Calculated properties

crystal, functional, remark, result
amorphous Si oxynitride with 21% N, r2SCAN+rVV10, a learned potential made the glass, mean Born charge (N) -1.97 e; mean Born charge (O) -1.68 e; mean Born charge (Si) 3.16 e
amorphous Sn51Zn18In17Ga14 oxide, r2SCAN+rVV10, a learned potential made the glass, mean Born charge (Ga) 3.04 e; mean Born charge (In) 3.35 e; mean Born charge (O) -2.08 e; mean Born charge (Sn) 4.04 e; mean Born charge (Zn) 2.19 e
amorphous La0.49Hf0.23Zr0.16Sc0.12O1.695, r2SCAN+rVV10, a learned potential made the glass, mean Born charge (Hf) 4.81 e; mean Born charge (La) 4.18 e; mean Born charge (O) -2.58 e; mean Born charge (Sc) 3.69 e; mean Born charge (Zr) 4.87 e
amorphous Si66Ti25Sr9 oxide, r2SCAN+rVV10, a learned potential made the glass, mean Born charge (O) -1.85 e; mean Born charge (Si) 3.47 e; mean Born charge (Sr) 2.50 e; mean Born charge (Ti) 4.07 e
amorphous Hf0.75Nb0.25O2.125, r2SCAN+rVV10, a learned potential made the glass, mean Born charge (Hf) 5.11 e; mean Born charge (Nb) 5.80 e; mean Born charge (O) -2.49 e
amorphous Ge17Se55Te28, r2SCAN+rVV10, a learned potential made the glass, mean Born charge (Ge) 2.55 e; mean Born charge (Se) -1.13 e; mean Born charge (Te) 0.65 e
amorphous Si0.95Zr0.05OxNy (N/(N+O) = 0.23), r2SCAN+rVV10, a learned potential made the glass, mean Born charge (N) -2.07 e; mean Born charge (O) -1.76 e; mean Born charge (Si) 3.25 e; mean Born charge (Zr) 4.10 e
amorphous B0.37H0.3N0.25C0.08 (2.038 g/cm3), r2SCAN+rVV10, a learned potential made the glass, mean Born charge (B) 1.63 e; mean Born charge (C) -1.17 e; mean Born charge (H) -0.02 e; mean Born charge (N) -2.01 e
amorphous Si0.51B0.31Al0.18O1.755, r2SCAN+rVV10, a learned potential made the glass, mean Born charge (Al) 2.68 e; mean Born charge (B) 2.18 e; mean Born charge (O) -1.58 e; mean Born charge (Si) 3.18 e
amorphous Al0.57Hf0.43OxNy (N/(N+O) = 0.5), r2SCAN+rVV10, a learned potential made the glass, mean Born charge (Al) 2.83 e; mean Born charge (Hf) 4.54 e; mean Born charge (N) -2.82 e; mean Born charge (O) -2.36 e
amorphous Si52B36Sr12 oxide, r2SCAN+rVV10, a learned potential made the glass, mean Born charge (B) 2.18 e; mean Born charge (O) -1.61 e; mean Born charge (Si) 3.21 e; mean Born charge (Sr) 2.41 e
amorphous Ta48Hf40Si12 oxide, r2SCAN+rVV10, a learned potential made the glass, mean Born charge (Hf) 5.05 e; mean Born charge (O) -2.32 e; mean Born charge (Si) 3.85 e; mean Born charge (Ta) 5.68 e
amorphous Y0.5Si0.29Zr0.21O1.75, r2SCAN+rVV10, a learned potential made the glass, mean Born charge (O) -2.17 e; mean Born charge (Si) 3.21 e; mean Born charge (Y) 3.77 e; mean Born charge (Zr) 4.69 e
amorphous Hf75Ti25 oxide, r2SCAN+rVV10, a learned potential made the glass, mean Born charge (Hf) 5.12 e; mean Born charge (O) -2.53 e; mean Born charge (Ti) 4.85 e
amorphous Ge0.3Te0.4Se0.3, r2SCAN+rVV10, a learned potential made the glass, mean Born charge (Ge) 2.31 e; mean Born charge (Se) -1.59 e; mean Born charge (Te) -0.53 e
amorphous Si0.44B0.37P0.19O1.91, r2SCAN+rVV10, a learned potential made the glass, mean Born charge (B) 2.30 e; mean Born charge (O) -1.53 e; mean Born charge (P) 3.37 e; mean Born charge (Si) 3.29 e
amorphous Al0.59Hf0.26Si0.15OxNy (N/(N+O) = 0.32), r2SCAN+rVV10, a learned potential made the glass, mean Born charge (Al) 2.83 e; mean Born charge (Hf) 4.44 e; mean Born charge (N) -2.53 e; mean Born charge (O) -2.12 e; mean Born charge (Si) 3.26 e
amorphous Ga0.5In0.27Sn0.23O1.615, r2SCAN+rVV10, a learned potential made the glass, mean Born charge (Ga) 3.02 e; mean Born charge (In) 3.31 e; mean Born charge (O) -2.07 e; mean Born charge (Sn) 4.01 e
amorphous Hf0.83Ti0.09Zr0.08O2, r2SCAN+rVV10, a learned potential made the glass, mean Born charge (Hf) 5.04 e; mean Born charge (O) -2.51 e; mean Born charge (Ti) 4.77 e; mean Born charge (Zr) 5.20 e
amorphous La0.74Al0.2Zr0.06O1.53, r2SCAN+rVV10, a learned potential made the glass, mean Born charge (Al) 2.63 e; mean Born charge (La) 4.06 e; mean Born charge (O) -2.49 e; mean Born charge (Zr) 4.80 e
amorphous La0.83Zr0.17O1.585, r2SCAN+rVV10, a learned potential made the glass, mean Born charge (La) 4.10 e; mean Born charge (O) -2.67 e; mean Born charge (Zr) 4.83 e
amorphous Si0.7B0.25Zr0.05O1.875, r2SCAN+rVV10, a learned potential made the glass, mean Born charge (B) 2.21 e; mean Born charge (O) -1.61 e; mean Born charge (Si) 3.26 e; mean Born charge (Zr) 4.16 e
amorphous Ge19Se34Te47, r2SCAN+rVV10, a learned potential made the glass, mean Born charge (Ge) 2.50 e; mean Born charge (Se) -1.52 e; mean Born charge (Te) 0.09 e
amorphous Sn0.59Al0.22W0.19O2.08, r2SCAN+rVV10, a learned potential made the glass, mean Born charge (Al) 3.01 e; mean Born charge (O) -2.02 e; mean Born charge (Sn) 4.21 e; mean Born charge (W) 5.42 e